Within PBEsol+D3(BJ), SrCaSi (space group F-43m) is found to have an electron effective mass of 0.47 m_e. Within SevenNet-l3i5 (machine-learned potential), Na substituting for Ti in C15 TiCo2 (space group Fd-3m) (1 in 8) is found to have a substitution energy of 2.34 eV. Within HSE06, chlorine on the selenium site (5-fold site) in RbSnSe2S (space group P-1, No. 2) (1-in-12 replacement) is found to have a calculated widest gap near the Fermi level of 1.917 eV and a calculated gap between filled and empty levels of 0.000 eV. Cu4GaFe3S8 (space group C2, No. 5) was studied in r2SCAN (remark: not the ground state), where its mean distance from Ga to its 4 nearest neighbours equals 2.291 Å and its mean distance from Fe to its 4 nearest neighbours equals 2.287 Å.